According to HSE06, a H interstitial defect (H_i) in Sb2S3 (C2/m, no. 12) has a transition level (-/+) above Ev of 1.24 eV and a transition level (-/+) below Ec of 0.36 eV.